Simulation summary

According to r²SCAN, trigonal Y2ThRu3 (P-3m1) has a wavelength (dip in reflectance) of 440 nm and a reflectance (dip in reflectance) of 43 %.
At the r²SCAN level, Sr2MgIr4Ga3 (P-4m2) shows a wavelength (dip in reflectance) of 420 nm and a reflectance (dip in reflectance) of 50 %.
At the r²SCAN level, trigonal Ca3Pd2Zn2As4 (P-3m1) shows a wavelength (dip in reflectance) of 520 nm and a reflectance (dip in reflectance) of 33 %.
At the r²SCAN level, cubic Co3GaN (Pm-3m) shows a wavelength (dip in reflectance) of 420 nm and a reflectance (dip in reflectance) of 38 %.
According to r²SCAN, tetragonal Ti6Al2N (I4/mmm) has a wavelength (dip in reflectance) of 620 nm and a reflectance (dip in reflectance) of 46 %.
At the r²SCAN level, orthorhombic HfTaMo (Imma) shows a wavelength (dip in reflectance) of 720 nm and a reflectance (dip in reflectance) of 57 %.
According to r²SCAN, Ba3Rh3In (Cmcm) has a wavelength (dip in reflectance) of 520 nm and a reflectance (dip in reflectance) of 49 %.
At the r²SCAN level, trigonal Li3YBi2 (P-3m1) shows a wavelength (dip in reflectance) of 500 nm and a reflectance (dip in reflectance) of 40 %.
At the r2SCAN+rVV10 level, monoclinic Cu2ZnSnTe3Se (Cm) shows a wavelength (dip in reflectance) of 660 nm and a reflectance (dip in reflectance) of 28 %.
At the r2SCAN+rVV10 level, tetragonal Ga2SnSb (I-42d) shows a wavelength (dip in reflectance) of 710 nm and a reflectance (dip in reflectance) of 26 %.
According to r²SCAN, rhombohedral Sc4CuAu3 (R-3m) has a wavelength (dip in reflectance) of 500 nm and a reflectance (dip in reflectance) of 25 %.
According to r2SCAN+rVV10, monoclinic Ag6TeS2 (C2/m) has a wavelength (dip in reflectance) of 440 nm and a reflectance (dip in reflectance) of 29 %.